cubic Si [Fd-3m], stretched along [111] with all other stress components relaxed to a constant 8 GPa hydrostatic pressure, stress and strain in excess of their hydrostatic values by r²SCAN (remark: on a k-mesh that may miss the band edges) -> calculated band gap (at 12.5% tensile strain) 0.00 eV, calculated band gap (at 15% tensile strain) 0.00 eV, calculated band gap (at 17.5% tensile strain) 0.00 eV, calculated band gap (at 20% tensile strain) 0.00 eV, calculated band gap (at 22.5% tensile strain) 0.00 eV, calculated band gap (at 25% tensile strain) 0.00 eV